DFT-HSE06 predicts that Sc$_2$Ir$_3$Ga(10$\bar{1}$0) surface in P$\bar{3}$m1 (7.6 Å film) (remark: doubtful: it includes the strain energy of another functional's geometry) has a surface energy γ of 2.40 J/m2.
DFT-PBEsol gives a neutral Ga-on-Pd antisite in Ca2Pd3Ga in R-3m (24-atom cell) an electronic density of states near the Fermi level (within about 0.4 eV) of 0.426 states/eV per atom.
PBEsol+DMFT gives neutral Co$_{Ir}$ (next to 8 Ir and 5 Si) in Ir$_3$CoSi$_2$ in Pmc2$_1$ (24-atom cell) a largest paramagnetic-state d-shell local moment at long times of 0.515 Bohr magnetons and an instantaneous d-shell moment (maximum over sites) of 1.487 Bohr magnetons.
DFT-PBEsol gives K2HgCl4 in C2/m an enthalpy of formation of -1.41 eV/atom.
DFT (LDA) gives Li$_2$SrAsH(100) surface in Cmcm (4.2 Å film) a VBM depth below vacuum of 3.73 eV.
DFT-r2SCAN predicts that BaSrAg$_2$Zn$_2$(11$\bar{2}$0) surface in P$\bar{3}$m1 (9.2 Å film) has a calculated bandgap of 0.00 eV.
DFT-r2SCAN gives Ag substituting for Pd (12-fold site) in SrPd3Si in C2/m (1 in 18) a ΔE$_{sub}$ of 0.95 eV.
PBEsol+D3(BJ) gives Al$_2$Ga$_2$Se$_3$S$_2$ in Cm an electronic density of states near the Fermi level (within about 0.4 eV) of 0.211 states/eV per atom.
DFT-HSE06 gives Sr$_2$Zn$_3$O$_5$(010) surface in Immm (6.3 Å film) a surface energy γ of 0.74 J/m2.
DFT-PBEsol predicts that a (100) film of NiAl2 (about 8 Å thick ({100} on the underlying tetragonal axes)) has an E$_{vac}$ − E$_F$ of 4.62 eV.
DFT-r2SCAN predicts that the (100) surface of Rb2OsCl4Br2 in I4/mmm (10.7 Å film) has a VBM depth below vacuum of 5.58 eV.
HSE03 predicts that Ho2O3 in P-3m1 (remark: not the ground state) has a largest local magnetic moment (spin contribution) of 3.942 Bohr magnetons.
DFT-PBEsol gives Sr$_3$AgIn in Cmcm a V/N of 34.5 Å3/atom.
SCAN+rVV10 predicts that neutral Vac$_{Ta}$ (9-fold site) in T2-Ta$_5$B$_2$Si in I4/mcm (32-atom cell) has an electronic density of states near the Fermi level (within about 0.4 eV) of 0.352 states/eV per atom.
r2SCAN+rVV10 gives the (001) surface of α-CsReO4 in I41/amd (14.7 Å film) an electron affinity (EA) of 3.19 eV.
DFT-r2SCAN gives a neutral Se-on-Ge antisite in Cs2GeSe4 in P-1 (28-atom cell) a mean outward NN displacement Δr around the defect of 0.188 Å and a maximum atomic displacement in the host lattice of 0.445 Å.
PBEsol+D3(BJ) predicts that neutral Vac$_{Hg}$ in HgZn$_3$S$_3$Te in Cm (32-atom cell, from the pure elements) (remark: doubtful: it includes the strain energy of another functional's geometry) has a formation energy E$_f$ of 0.76 eV.
MACE-MPA-0 (machine-learned potential) gives neutral Vac$_{S}$ (site 7 of 10) in TiSn$_3$NbS$_{10}$ in P3m1 (45-atom cell, from the pure elements) (remark: doubtful: it includes the strain energy of another functional's geometry) a formation energy E$_f$ of 1.53 eV.
DFT-r2SCAN gives Au$_{Ni}$ (site 2 of 3) in Mn$_2$Fe$_3$Pt$_2$Ni$_3$ in P4mm (8.33% Au) (remark: not the ground state) an electronic density of states near the Fermi level (within about 0.4 eV) of 0.673 states/eV per atom, a spin polarisation near the Fermi level of -54.42 %, a net μ$_{spin}$ per cell of 79.71 Bohr magnetons and a largest local magnetic moment (spin contribution) of 4.065 Bohr magnetons.
DFT-HSE06 gives Cd$_3$HgSe$_4$(010) surface in Pmc2$_1$ (14.9 Å film) a VBM depth below vacuum of 6.15 eV.
DFT-HSE06 gives a (111) surface slab of CmPd$_3$ (about 7 Å thick, with Hf for the outermost Cm) an E$_{vac}$ − E$_F$ of 4.61 eV.
PET-MAD-S 1.6+D3(BJ) (machine-learned potential) gives InGa$_5$Se$_5$S in Cm an enthalpy of formation of -0.70 eV/atom.
DFT-PBEsol predicts that NaLuRhSb in Imm2 has a G$_H$ of 46.79 GPa, an E$_{VRH}$ of 120.9 GPa, a Poisson's ratio (Voigt–Reuss–Hill average) of 0.292, a polycrystalline longitudinal elastic wave velocity v$_l$ of 4.102 km/s, an aggregate shear-wave velocity V$_S$ of 2.225 km/s and a Debye temperature from elastic wave velocities of 279.2 K.
DFT-r2SCAN gives Zn substituting for Al in Nb2Al in I4/mcm (1 in 16) a lattice parameter along the a axis of 6.335 Å, a length of lattice vector c of 5.185 Å, an average distance from the dopant site to its 10 nearest neighbors of 2.678 Å and a ΔV/V (per-atom volumes) of -0.246 %.